First-principles data

Compound; Symmetry; Case; Theory; Remark; Result
ordered Ge2.5Si1.5C3; Cm, #8; -; r2SCAN+rVV10; doubtful: it includes the strain energy of another functional's geometry; formation energy 0.44 eV per atom
Al1 Co4 Nb1; F-43m, #216; -; PBEsol; -; net magnetization 0.07 μ_B/atom
Fe1 Ge3 La1; I4mm, #107; (001)-plane biaxial strain: -0.75%; HSE06; -; "electronic DOS in a window of about ±0.2 eV centered on the Fermi energy 0.322 states/eV per atom; strain energy 1.336 meV/atom; average in-plane stress (σxx + σyy)/2 (tensile > 0) -1.566 GPa"
Au3SbSeTe3; R3m; -; vdW-DF3-opt1; -; mean atomic volume 25.8 Å³/atom